formula, symmetry, theory, bulk elastic modulus [GPa]
MgGeP₂, I-42d, r²SCAN, 71
Zn₅Se₄S, R3m, r²SCAN, 67
Sr₃Ga₂O₆ (strontium gallium oxide), I4/mmm, r²SCAN, 126
Sc₅C (scandium carbide), R-3m, r²SCAN, 68
FeCo2Sn3, Pmma, r²SCAN, 102
NbO (niobium oxide), Pm-3m, r²SCAN, 260